When CH2C(CH2)N on Ni/Si-terminated NiSi(111) with 2.6 preadsorbed Ni atoms/nm² (simulation cell of 1.16 nm² in the surface plane) is calculated with rev-vdW-DF2, the shortest adsorbate-to-substrate C–Ni bond distance is 2.07 Å, the shortest adsorbate-to-substrate C–Si bond distance is 1.97 Å, the shortest adsorbate-to-substrate N–Si bond distance is 1.80 Å, the longest intra-adsorbate C-H bond length is 1.10 Å, the d_max(C-C) within the adsorbate is 1.50 Å and the d(C–N) in the adsorbate is 1.42 Å.